First-principles data

- InGaZnO4 (amorphous, low density, 4.75 g/cm³), O atom (neighbours Ga at 1.92 Å (which has 4 O), Ga at 1.94 Å (5 O), Ga at 1.97 Å (4 O), In at 2.51 Å (5 O)), quenched, defect-free, sample ID 1, 1 eV broadening applied, energy calibrant: measured ZnO peak: r²SCAN with half a core hole (remark: not checked against measurements; a learned potential made the glass) peak cross-section of the O K-edge absorption (1st of 3 peaks) 1.33 Mb, peak cross-section of the O K-edge absorption (2nd of 3 peaks) 1.34 Mb, peak cross-section of the O K-edge absorption (3rd of 3 peaks) 0.44 Mb
- amorphous In-Ga-O with In:Ga = 2:1, O atom (neighbours Ga at 1.84 Å (which has 4 O), In at 2.18 Å (6 O), In at 2.20 Å (5 O); 2.19 Å from the defect) at an O vacancy (charge +2; the missing O was bonded to 2 In and 1 Ga; nearest metals In at 2.0 Å, In at 2.1 Å, Ga at 2.4 Å, In at 2.9 Å and Ga at 3.4 Å), spectral broadening 1 eV, measured ZnO peak used as the energy calibration standard: r²SCAN with a full core hole (remark: not checked against measurements; a learned potential made the glass; includes a lasting rearrangement of the glass) peak cross-section of the O K-edge absorption (1st of 2 peaks) 1.17 Mb, peak cross-section of the O K-edge absorption (2nd of 2 peaks) 0.76 Mb
- amorphous Ga-Zn-O with Ga:Zn = 1:2, O atom (neighbours Ga at 1.85 Å (which has 4 O), Ga at 1.92 Å (4 O), Zn at 1.96 Å (4 O); 2.76 Å from the defect) at an O vacancy (charge 0; the missing O was bonded to 2 Ga and 1 Zn; nearest metals Zn at 1.5 Å, Ga at 1.9 Å, Ga at 2.4 Å, Zn at 3.2 Å and Zn at 3.4 Å), spectral broadening 1 eV, measured ZnO peak used as the energy calibration standard: LAK with a full core hole on r²SCAN geometries (remark: not checked against measurements; a learned potential made the glass) peak cross-section of the O K-edge absorption (1st of 3 peaks) 1.10 Mb, peak cross-section of the O K-edge absorption (2nd of 3 peaks) 0.79 Mb, peak cross-section of the O K-edge absorption (3rd of 3 peaks) 0.46 Mb
- a-In–Ga–Zn–O with cation ratio In:Ga:Zn = 3:2:1, O atom (neighbours Ga at 1.81 Å (which has 4 O), Zn at 2.06 Å (5 O), In at 2.23 Å (6 O), In at 2.31 Å (6 O); 2.72 Å from the defect) at an O vacancy (charge +2; the missing O was bonded to 1 In, 2 Ga and 1 Zn; nearest metals Zn at 2.4 Å, Ga at 2.5 Å, In at 2.8 Å, Ga at 2.9 Å and Ga at 3.5 Å), spectral broadening 1 eV, measured ZnO peak used as the energy calibration standard: r²SCAN with half a core hole (remark: not checked against measurements; a learned potential made the glass) peak cross-section of the O K-edge absorption (1st of 3 peaks) 1.19 Mb, peak cross-section of the O K-edge absorption (2nd of 3 peaks) 1.00 Mb, peak cross-section of the O K-edge absorption (3rd of 3 peaks) 0.76 Mb